Formula  System  Functional  Remark  Transition level above valence band of Si (+1/0) [eV]
O vacancy near the interface in HfO2/SiO2/Si(001)  2.3 Å into a-SiO2 from interface 3, where SiO2 meets HfO2 (second interface), site with 2 bonds to Si  DFT (r2SCAN)  one site in one model; one charge is only metastable; not converged with the cell's size; the same calculation in HSE06 missed its lab check  -1.25
near-interface O vacancy in SiO2/Si(110)  2.4 Å deep in the a-SiO2 layer measured from interface 1, bonded to 2 Si  DFT (r2SCAN)  one site in one model; one charge is only metastable; the same calculation in HSE06 missed its lab check  -2.54